Calculated properties

the third transition state in the aqueous cleavage of the Si-O bond of Si(OSiH3)F2-OSiH3 (a cluster model of SiO2) by HCl, 3 further explicit waters, etchant at 1 mol/L, its parts already together, associative path; at this point: Si-O breaks by B3LYP-D4/C-PCM -> Si-O distance (bond to the leaving group) 2.611 Å, magnitude of the imaginary frequency 53 cm-1
amorphous Ga-Zn-O with Ga:Zn = 1:2, O atom (bonded to 1 Ga and 2 Zn; 3.27 Å from the defect) at an O vacancy (charge +2; the missing O was bonded to 2 Ga and 2 Zn; nearest metals Ga at 2.1 Å, Zn at 2.4 Å, Zn at 2.8 Å, Ga at 3.0 Å and Zn at 3.4 Å) by HSE06 on r2SCAN geometries (remark: such values missed their lab check; a learned potential made the glass; includes a lasting rearrangement of the glass) -> quadrupole coupling C_Q of ¹⁷O 5.44 MHz
low-density non-crystalline InGaZnO4 (mass density 5.53 g/cm³), O vacancy holding one H (charge 0; as H on metal; the missing O was bonded to 1 In, 1 Ga and 2 Zn; nearest metals Ga at 1.9 Å, Zn at 2.0 Å, In at 2.2 Å, Zn at 2.7 Å and Ga at 3.5 Å) by HSE06 on r2SCAN geometries (remark: not checked against measurements; a learned potential made the glass; it may ionize in a larger cell; this form is never the stable one in HSE06) -> standard deviation of the whole ESR pattern from In, Ga and H hyperfine splittings 706.2 mT, standard deviation of the whole ESR pattern from In, Ga and H hyperfine splittings (without the nucleus that adds most) 21.5 mT, participation ratio of the spin (as a share of a cell of about 170 atoms) 0.025
LaPd2Si2 (I4/mmm), r2SCAN-optimized geometry by PBEsol -> ballistic conductance per area (across the (001) plane) 0.734 ×10¹⁵ S/m², ballistic conductance per area (across the (100) plane) 0.530 ×10¹⁵ S/m², ballistic conductance per area (across the (110) plane) 0.521 ×10¹⁵ S/m², ballistic conductance per area (across the (101) plane) 0.590 ×10¹⁵ S/m², ballistic conductance per area (across the (111) plane) 0.554 ×10¹⁵ S/m²